Calculated properties

the reaction AlH2* → AlH* + H* on Rh(111); rev-vdW-DF2 (remark: this method puts whole depositions too far uphill; a bond is so stretched that an adsorbate may be little more than its pieces); energy change of the surface reaction, each species adsorbed on its own -0.06 eV
gaseous InF2(C2H5); RPBE//r2SCAN+rVV10 (remark: only r2SCAN+rVV10 has a lab check's verdict); energy change on forming the dimer from two monomers, per dimer -1.43 eV
H2* → 2 H* on O-precovered Mo(110) (8.0 O/nm²), simulation cell of 1.12 nm² in the surface plane; rev-vdW-DF2 (remark: getting through the layer probably has a higher barrier); stretched H–H distance of the dissociating bond in the transition state 1.03 Å; ν‡ (magnitude of the imaginary frequency, fixed slab) 715 1/cm; net Bader charge of the adsorbate at the transition state -0.27 e; zero-point energy correction to the forward activation energy -0.01 eV
bare, unpassivated NiSi(010) (space group No. 62, Pnma setting, b shortest), surface Si atom (bonded to 4 Ni and Si, and to Si of the adsorbate; 0.1 Å above the adsorbate-free surface's top heavy atom; one of 2 alike) beside reacted SiI4 (split into I2Si (on Ni and Si) and 2 × I (on Ni and Si)), 0.89 nm⁻² coverage; r2SCAN ΔSCF on r2SCAN+rVV10 geometries (remark: its lab check passed, but had no case like this; the thin slab distorts; the surface is metastable, as it has a lower form; other products may be lower); binding energy of the Si 2p3/2 photoemission line (zero at the Fermi level, calibrated using one measured line) 99.04 eV; XPS chemical shift of Si 2p3/2 from the substrate component -0.52 eV; Si 2p3/2 XPS shift due to initial-state effects, measured from the substrate's own peak -0.52 eV; final-state relaxation term in BE(Si 2p3/2) − BE(substrate Si 2p3/2) 0.00 eV
oxygen vacancy with incorporated hydrogen near the interface between amorphous Al2O3 and the amorphous In3GaZn2O8 beneath it, a-Al2O3 side of interface 1, d = 0.4 Å; HSE06 hybrid DFT (remark: one site in one model; a lower structure may be missing; the passivant doesn't stay bonded at the defect; includes a wider rearrangement of the stack; its depth differs with its charge; not checked against measurements); hydrogen binding energy (positive when bound, relative to the free atom) for E_F at the top of the valence band of amorphous In3GaZn2O8 5.04 eV; E_b(H) at E_F = midgap of a-In3GaZn2O8 (vs. free H atom, E_b > 0 means bound) 3.91 eV; binding energy of H relative to a free H atom (positive if bound), Fermi level at the CBM of amorphous In3GaZn2O8 2.78 eV
isolated Co adatom on Co(0001) carrying one S atom per four surface atoms; RPBE (remark: not checked against measurements; the added element's arrangement is assumed); adatom migration barrier for hopping in the most favourable direction 0.569 eV
wurtzite polymorph of AlN, under no external stress; r2SCAN+rVV10; clamped static relative permittivity perpendicular to the c axis 7.74; static dielectric tensor component ε_33 at fixed strain 9.15
gas-phase dissociative ionization e⁻ + Hguan → CH3CHNHC(N(CH3)2)NCH(CH3)2⁺ + CH3 + 2 e⁻, parent molecule: N,N'-diisopropyl-N'',N''-dimethylguanidine; B2GP-PLYP-D3(BJ)//ωB97X-D3(BJ) (remark: this method's mean absolute error is over its lab check's limit); 0 K thermochemical limit for the reaction 8.84 eV